DFT results

4H-silicon carbide, defect pair of an Al substitutional on Si and a Ge substitutional on Si, 4H polytype, charge 0, spin 1/2, on the hexagonal site of Si and the hexagonal site of Si, about C1 symmetry, nucleus: Si with 4 C at 1.87 to 1.90 Å, 1.87 Å from the atom with the most spin
functional: DD-PBE0 on HSE06 geometries
remark: probably depends on the cell's size; rough, as it's sensitive to the k-mesh; the isotropic part lacks core polarization
isotropic ²⁹Si hyperfine parameter A_iso: 15.3 MHz
anisotropic part b of the silicon-29 hyperfine interaction (where A∥ = a + 2b): -2.52 MHz

silicon (Si), defect pair of Au on a lattice site and interstitial Li, charge -1, spin 1/2, about C1 symmetry, nucleus: Si with 4 Si at 2.36 to 2.37 Å, 5.85 Å from the atom with the most spin
functional: PBEsol on HSE06 geometries
remark: the isotropic part lacks core polarization
isotropic ²⁹Si hyperfine parameter A_iso: -19.0 MHz
anisotropic part b of the silicon-29 hyperfine interaction (where A∥ = a + 2b): -3.32 MHz